Calculated properties

[MEAM (force field)] (001)-oriented Mo1 Pt2 surface in Immm, orthorhombic, 8.4 Å film: specific surface energy = 2.64 J m-2
[DFT-PBE] (001)-oriented Cr2 Mo1 Si6 surface in C222, orthorhombic, 19.3 Å film (remark: doubtful): specific surface energy = 1.88 J m-2
[DFT-PBE] (110)-oriented C1 Si4 surface in C2/m, monoclinic, 7.1 Å film: specific surface energy = 0.93 J m-2
[revPBE] IrO2 in Pa-3, (001) surface, 12.2 Å film (remark: doubtful: it includes the strain energy of another functional's geometry): specific surface energy = 1.47 J m-2
[EAM (force field)] TiMoAl6 in C2/m, (010) surface, 5.7 Å film: specific surface energy = 1.05 J m-2
[MACE-MPA-0 (machine-learned potential)] (0001)-oriented hexagonal Na3Sb surface in P63/mmc, hexagonal, 4.7 Å film: specific surface energy = 0.24 J m-2
[DFT-PBEsol] (010)-oriented Al3 N1 P1 Sb1 surface in Cm, monoclinic, 7.3 Å film: specific surface energy = 0.63 J m-2
[WC] (0001)-oriented δ-Al3Ni2 surface in P-3m1, trigonal, 9.8 Å film (remark: doubtful: it includes the strain energy of another functional's geometry): specific surface energy = 1.82 J m-2
[DFT-r2SCAN] (11-20)-oriented Al2 C1 O1 surface in P-6m2, hexagonal, 8.6 Å film: specific surface energy = 1.39 J m-2
[PET-OMat-S (machine-learned potential)] altaite (PbTe), (001) slab, 19.3 Å film: specific surface energy = 0.11 J m-2
[DFT-PBE] (11-20)-oriented Se1 Sn2 Te1 surface in R-3m, rhombohedral, 8.6 Å film (remark: doubtful: it includes the strain energy of another functional's geometry): specific surface energy = 0.18 J m-2
[rVV10] HfTiO4 in P21212, (010) surface, 7.6 Å film (remark: doubtful: it includes the strain energy of another functional's geometry): specific surface energy = 1.62 J m-2
[DFT-PBEsol] (100)-oriented Cu5 Pd1 surface in C2/m, monoclinic, 12.7 Å film (remark: doubtful: it includes the strain energy of another functional's geometry): specific surface energy = 1.76 J m-2
[DFT-PBEsol] (100)-oriented Bi1 Na1 S1 Se1 surface in Pmn21, orthorhombic, 8.4 Å film (remark: doubtful: it includes the strain energy of another functional's geometry): specific surface energy = 0.34 J m-2
[PET-OMat-S (machine-learned potential)] (11-20)-oriented theta-TaN surface in P-6m2, hexagonal, 5.8 Å film: specific surface energy = 2.56 J m-2
[DFT-r2SCAN] (010)-oriented CaC2-II surface, 6.1 Å film: specific surface energy = 0.99 J m-2